## Ba2InAlSe5 in Cmc2_1, #36
r2SCAN+rVV10 shifted to the HSE06 gap results
refractive index for 589 nm light polarised parallel to the a-axis: 2.74
refractive index along the b axis at 589 nm: 2.66
real part of the refractive index for E ∥ c at 589 nm: 2.71

## C4H20I8N2O4Sb2 in P2_1/c, #14
r2SCAN shifted to the HSE06 gap+SOC results
refractive index along the b axis at 589 nm: 2.59
refractive index for 589 nm light polarised parallel to the a-axis: 2.62
real part of the refractive index for E ∥ c at 589 nm: 2.64

## C6H16N4O6 in P2_1/c, #14
r2SCAN+rVV10 shifted to the HSE06 gap results
589 nm refractive index along an indicatrix axis inclined at 50° to a: 1.52
n at 589 nm along the indicatrix axis 22° from the crystallographic c axis: 1.67
refractive index along the b axis at 589 nm: 1.69

## CsPuSnSe3 in P21/m
r2SCAN+rVV10 shifted to the HSE06 gap results
n at 589 nm along the indicatrix axis 3° from the crystallographic c axis: 2.45
refractive index at 589 nm for light polarized almost perpendicular to the bc plane: 2.63
refractive index along the b axis at 589 nm: 3.17

## C4H8N2NiO6 in P21/c
r2SCAN+U+rVV10 shifted to the HSE06 gap results
refractive index along the b axis at 589 nm: 1.53
589 nm refractive index along an indicatrix axis inclined at 29° to a: 1.58
n at 589 nm along the indicatrix axis 57° from the crystallographic c axis: 1.64

## Li4CeO4 in Cmcm, #63
r2SCAN shifted to the HSE06 gap results
refractive index for 589 nm light polarised parallel to the a-axis: 2.01
refractive index along the b axis at 589 nm: 1.92
real part of the refractive index for E ∥ c at 589 nm: 1.98

## C8H9FN6O in P-1, #2
r2SCAN+rVV10 shifted to the HSE06 gap results
refractive index at 589 nm for light polarized at 25° to b: 1.51
589 nm refractive index along an indicatrix axis inclined at 22° to a: 1.94
n at 589 nm along the indicatrix axis 8° from the crystallographic c axis: 2.02

## AgAsO3 in C2/c, #15
r2SCAN shifted to the HSE06 gap results
n at 589 nm along the indicatrix axis 12° from the crystallographic c axis: 1.90
refractive index along the b axis at 589 nm: 2.00
589 nm refractive index along an indicatrix axis inclined at 23° to a: 2.02

## Ba2ErPuO6 in C2/m, #12
r2SCAN shifted to the HSE06 gap results
refractive index at 589 nm for light polarized at 14° to b: 2.05
589 nm refractive index along an indicatrix axis inclined at 32° to a: 2.05
n at 589 nm along the indicatrix axis 7° from the crystallographic c axis: 2.06

## Ba2TiVS6 in P-3m1, #164
r2SCAN shifted to the HSE06 gap results
n(E ⊥ c) at 589 nm: 2.75
real part of the refractive index for E ∥ c at 589 nm: 2.74

## Na3InCr2Se6 in C2/m, #12
r2SCAN shifted to the HSE06 gap results
refractive index at 589 nm approximately along c*: 2.92
refractive index along the b axis at 589 nm: 3.47
589 nm refractive index along an indicatrix axis inclined at 3° to a: 3.50

## NaBi2RhO6 in R3, #146
r2SCAN shifted to the HSE06 gap results
n(E ⊥ c) at 589 nm: 1.86
real part of the refractive index for E ∥ c at 589 nm: 1.88

## C18H17N3S2 in P2_1, #4
r2SCAN+rVV10 shifted to the HSE06 gap results
refractive index at 589 nm for light polarized almost perpendicular to the bc plane: 1.84
refractive index along the b axis at 589 nm: 2.00
n at 589 nm along the indicatrix axis 10° from the crystallographic c axis: 2.42

## BaIn2Se4 in Fddd
r2SCAN+rVV10 shifted to the HSE06 gap results
refractive index for 589 nm light polarised parallel to the a-axis: 2.76
refractive index along the b axis at 589 nm: 2.56
real part of the refractive index for E ∥ c at 589 nm: 2.53

## PtO2(O2) in C2/m, #12
r2SCAN+rVV10 shifted to the HSE06 gap results
refractive index at 589 nm approximately along c*: 1.98
589 nm refractive index along an indicatrix axis inclined at 5° to a: 2.34
refractive index at 589 nm for light polarized at 5° to b: 2.35

## InGeTe3 in R-3
r2SCAN+rVV10 shifted to the HSE06 gap results
n(E ⊥ c) at 589 nm: 4.51
real part of the refractive index for E ∥ c at 589 nm: 3.69